## CdPb3Se2STe (space group Cm), on the lattice of CdHg3Se2STe
HSE12 results
calculated lowest direct band-gap energy E$_{dir}$: 1.704 eV

## TiNb$_3$V$_2$Bi$_2$ (space group I4mm, no. 107)
HSE06 results
V/N: 18.1 Å3/atom

## ordered Sn$_{0.25}$Si$_{0.75}$ (space group Cmcm, no. 63), at the lattice parameters of GeSi$_3$
HSE06 results
calculated lowest direct band-gap energy E$_{dir}$: 0.750 eV

## InAl$_2$PAs$_2$ (space group P3m1, no. 156), uniaxially strained by +1% along [0001]
r2SCAN results
remark: without LO-TO splitting
ω$_{max}$(Γ): 416 cm-1